Computed values

Ni5V2O9F3 in P1 / r²SCAN+rVV10 / formation energy from the elements: -1.95 eV atom⁻¹
Ca3Si4 in P-3m1 / r2SCAN / ρ$_{calc}$: 2.18 g/cm³ / energy above the lowest-energy combination of other phases: 180 meV atom⁻¹ / cohesive energy: 3.91 eV atom⁻¹ / density of states at the Fermi level: 0.32 per eV per atom
HfFe2Ge2 in I4/mmm / r2SCAN / shear modulus of elasticity: 59 GPa / Young's modulus: 156 GPa
tetragonal IrPt$_{3}$Zn$_{4}$ in I4/mmm, No. 139 / r2SCAN / bulk modulus B: 206 GPa